Compound  Space group  Case  Functional  Remark  Result  lab value
As1 Cd1 Co1  P4/nmm, no. 129  -  GGA-PBEsol  -  electronic DOS in a window of about ±0.2 eV centered on the Fermi energy 0.566 states/eV per atom; spin polarization P close to the Fermi level -12.34 %; highest spin moment of any atom 0.736 Bohr magnetons; Voigt–Reuss–Hill shear modulus 36.86 GPa; Young's modulus E in the Hill approximation 99.31 GPa; stiffness matrix element C11 161.2 GPa  -
Cu1 O2 Ti1 (11-20) surface  R-3m, no. 166  thickness t = 8.7 Å  GGA-PBEsol  -  electronic DOS in a window of about ±0.2 eV centered on the Fermi energy 0.515 states/eV per atom  -
Fe3 Ni2  R-3m, no. 166  -  GGA-PBEsol  -  electronic DOS in a window of about ±0.2 eV centered on the Fermi energy 1.149 states/eV per atom; spin polarization P close to the Fermi level -69.77 %; highest spin moment of any atom 2.667 Bohr magnetons  Fe0.6Ni0.4 (alloy, Fm-3m): ordered moment 2.44 μB (polycrystal, for Fe, 298 K, disordered, neutron scattering)
ordered In0.5Ga0.5Bi  P3m1, no. 156  -  GGA-PBE  doubtful  electronic DOS in a window of about ±0.2 eV centered on the Fermi energy 0.098 states/eV per atom  -
Ta2NbN3  -  (10-10) film, about 14 Å thick (on the ordered crystal's own axes), with C for the outermost N  GGA-PBEsol  -  electronic DOS in a window of about ±0.2 eV centered on the Fermi energy 0.324 states/eV per atom  -
Al4 Ir2 Ni1 Ru1 (10-10) surface  R-3m, no. 166  thickness t = 3.6 Å  GGA-PBEsol  -  electronic DOS in a window of about ±0.2 eV centered on the Fermi energy 0.692 states/eV per atom  -
CsCl-type YRh (110) surface  -  thickness t = 14.4 Å  rev-vdW-DF2  -  electronic DOS in a window of about ±0.2 eV centered on the Fermi energy 0.652 states/eV per atom  -
Au3 In1 (100) surface  Pmmn, no. 59  thickness t = 7.1 Å  GGA-PBEsol  -  electronic DOS in a window of about ±0.2 eV centered on the Fermi energy 0.461 states/eV per atom  -
FeSe  P4/nmm  sheet, 1 layer  r²SCAN  doubtful  electronic DOS in a window of about ±0.2 eV centered on the Fermi energy 0.688 states/eV per atom  -
Al3 Li1  -  thin (111)-oriented layer, thickness ~12 Å, Mg replacing the outermost Al atoms  PBE+D3  doubtful  electronic DOS in a window of about ±0.2 eV centered on the Fermi energy 0.341 states/eV per atom  -
ordered CoSi0.25Ge0.75 (010) surface  Cm, no. 8  thickness t = 3.6 Å  GGA-PBEsol  -  electronic DOS in a window of about ±0.2 eV centered on the Fermi energy 0.878 states/eV per atom  -
Hg2 Mg1  -  thin (001)-oriented layer, thickness t ≈ 14 Å (ordered-cell indices), Pb substitution at the outermost Hg sites  revPBE  -  electronic DOS in a window of about ±0.2 eV centered on the Fermi energy 0.339 states/eV per atom  -
Ir1 Si2 Ti1 (010) surface  P21/m, no. 11  thickness t = 4.0 Å  r²SCAN  -  electronic DOS in a window of about ±0.2 eV centered on the Fermi energy 0.495 states/eV per atom  -
Al1 Ge1 Na1 (100) surface  P4/nmm, no. 129  thickness t = 8.4 Å  GGA-PBEsol  doubtful  electronic DOS in a window of about ±0.2 eV centered on the Fermi energy 0.119 states/eV per atom  -
C3 N1 Ti4 (11-20) surface  R-3m, no. 166  thickness t = 4.5 Å  BLYP  -  electronic DOS in a window of about ±0.2 eV centered on the Fermi energy 0.505 states/eV per atom  -
Pd2 Si2 Th1 (100) surface  I4/mmm, no. 139  thickness t = 4.2 Å  r²SCAN  -  electronic DOS in a window of about ±0.2 eV centered on the Fermi energy 0.595 states/eV per atom  -
Co2 Cu1 Ni2  -  thin (001)-oriented layer, film thickness ~12 Å, plane indexed on the ordered lattice  GGA-PBE  -  electronic DOS in a window of about ±0.2 eV centered on the Fermi energy 1.126 states/eV per atom; spin polarization P close to the Fermi level -73.97 %; highest spin moment of any atom 1.850 Bohr magnetons  -
ordered W0.5Mo0.5N  P3m1, no. 156  -  GGA-PBE  -  electronic DOS in a window of about ±0.2 eV centered on the Fermi energy 0.639 states/eV per atom  -
Li2AgP  P63/mmc  (0001) surface, 15.2 Å film  GGA-PBEsol  -  electronic DOS in a window of about ±0.2 eV centered on the Fermi energy 0.079 states/eV per atom  -
Cu2 I1 N2 Sc1 (100) surface  I-4m2, no. 119  thickness t = 8.1 Å  GGA-PBE  -  electronic DOS in a window of about ±0.2 eV centered on the Fermi energy 0.452 states/eV per atom  -
Mo1 Se4 Ta1  Cm, no. 8  -  DFT-LDA  -  electronic DOS in a window of about ±0.2 eV centered on the Fermi energy 0.539 states/eV per atom  -
Fe1 Mo1 Si2 (001) surface  P21, no. 4  thickness t = 4.7 Å  GGA-PBEsol  -  electronic DOS in a window of about ±0.2 eV centered on the Fermi energy 0.890 states/eV per atom; spin polarization P close to the Fermi level -32.62 %; highest spin moment of any atom 1.740 Bohr magnetons  -
Pd1 Si2 Ti1 (010) surface  P21/m, no. 11  thickness t = 5.3 Å  DFT-LDA  -  electronic DOS in a window of about ±0.2 eV centered on the Fermi energy 0.653 states/eV per atom  -
NiCu  C2/m  -  r²SCAN  -  electronic DOS in a window of about ±0.2 eV centered on the Fermi energy 0.949 states/eV per atom; mean carrier speed at the Fermi energy 2.749 10⁵ m/s; spin polarization P close to the Fermi level -62.01 %; highest spin moment of any atom 0.423 Bohr magnetons  -